Computed values

diffusion of the pair of substitutional F and a vacancy on N sites along the Σ3 (111)[1-10] symmetric tilt grain boundary in rock-salt TiN | PBEsol (remark: not checked against measurements) | defect segregation energy, E_seg, from the TiN bulk to the boundary (negative for attraction): -0.29 eV